NbMo3S8 (P-6m2, hexagonal), +3% isotropic strain within the (0001) plane / PBE+D3(BJ) / strain normal to the (0001) plane: -0.830 %
MnSnCl6 (R3, rhombohedral), +2% isotropic strain within the (0001) plane / rev-vdW-DF2 / strain normal to the (0001) plane: -0.827 %
AlB2As3 (P3m1), -0.8% biaxial strain in the (0001) plane / rVV10 / strain normal to the (0001) plane: 0.244 %
Ba3Si6N4O9 (P3, trigonal), +3% isotropic strain within the (0001) plane / PBEsol / strain normal to the (0001) plane: -2.238 %
TiPt3S6Se2 (P3m1, trigonal), -2.4% isotropic strain within the (0001) plane / PBE+D3(BJ) / strain normal to the (0001) plane: 4.199 %
PbSnSSe (R3m, rhombohedral), +0.8% isotropic strain within the (0001) plane / PBEsol / strain normal to the (0001) plane: -0.873 %
VTaSe4 (P-6m2, hexagonal), -2% isotropic strain within the (0001) plane / PBE+D3(BJ) / strain normal to the (0001) plane: 0.927 %
hexagonal-diamond Ge (P63/mmc), +2.4% biaxial strain in the (0001) plane / PBEsol / strain normal to the (0001) plane: -0.721 %